Calculated properties

- Fe4Zn3, (001) film, about 10 Å thick ({100} on the underlying cubic axes), with In for the outermost Zn: hybrid DFT (HSE06) computed band gap 0.00 eV
- Sc4RhInGa2 (space group R-3m): HSE12s computed band gap 0.00 eV
- AlGa2MgCa, (100) surface slab, approximately 11 Å thick, with Ge on the outermost Al sites: hybrid DFT (HSE06) computed band gap 0.00 eV
- Bi2La2O4TeSe (space group Pm): hybrid DFT (HSE06) computed band gap 2.49 eV
- 12H-CdI2 (space group P-3m1), sheet, 3 layers: HSE06+D3 computed band gap 3.34 eV [experiment: bulk CdI2 (phase not stated): band gap = 3.48 eV]
- SrH2S2 (space group P-3m1), 2D sheet, 1 monolayer: HSE06+D3 computed band gap 4.93 eV
- GeS, 2D sheet: WC computed band gap 1.23 eV
- Ti2Al3, (100) film, about 8 Å thick ({110} on the underlying cubic axes): DFT-LDA computed band gap 0.00 eV
- Nb2Hf3C3N2(001) (space group I4/mmm), 11.3 Å thin film: DFT (PBEsol) computed band gap 0.00 eV
- Al2Rh3Mo(110) (space group P4/mmm), 8.1 Å thin film: hybrid DFT (HSE06) computed band gap 0.00 eV
- HgCaSrP2(100) (space group Cmc21), 8.5 Å thin film: hybrid DFT (HSE06) computed band gap 1.27 eV
- BeCs2O2(010) (space group C2/m), 5.9 Å thin film: hybrid DFT (HSE06) computed band gap 2.74 eV